Formula; System; Method; Remark; Result
(101)-oriented alpha-cristobalite SiO2 with 4.9 surface NH2 sites per nm²; "band of the skeletal bend at N bonded to two C and Hf (mixed with the skeletal bend at Hf bonded to five N; the lower in wavenumber of 2 such; one mode per cell) at the reacting site after the step N-H* + Hf(NEtMe)4 → N-Hf(NEtMe)3* + HNEtMe, computational cell 1.6 nm² in area"; GGA-PBEsol; "not checked against measurements; one of several forms of this termination; the product may have lower forms; less sure, as it couples to atoms that were held; rough, from few k-points"; infrared intensity (per cell, summed over both in-plane directions) 43 km/mol
Si(001)-2×1 surface without adsorbates; band of the antisymmetric Si-H stretch of SiH2 bonded to C and Ge (one mode per cell) at the reacting site after the step SiH3CH3(g) → SiH2CH3* + H* (at neighbouring atoms of two dimers in one row (bare Ge and bare Ge)), computational cell 2.4 nm² in area; r2SCAN+rVV10; "not checked against measurements; this method's intensities are noisy on Si and Ge, and weak ones by twofold or more; the product may have lower forms"; infrared intensity (per cell, field normal to the surface) 5.6 km/mol